RuGa2(001) on top of KPrTe2(0001)
functional: r²SCAN+rVV10 with HSE06 band edges
remark: 4f levels left out
VBO (film relative to the substrate): 0.03 eV
CBO (film relative to the substrate): -0.99 eV

In/GaN(10-10) interface
functional: r²SCAN with HSE06 band edges
remark: this method failed its lab check
E_c − E_F at the interface: 0.93 eV
E_F − E_v at the interface: 2.22 eV

YCu5/ZnO(10-10) interface
functional: r²SCAN with HSE06 band edges
remark: this method failed its lab check
E_c − E_F at the interface: -0.43 eV
E_F − E_v at the interface: 2.93 eV

Ni3Sn4(20-1) grown on CaIn2P2(0001)
functional: r²SCAN+rVV10
minimum distance across the interface d_min: 2.50 angstrom
interfacial dipole: -0.08 eV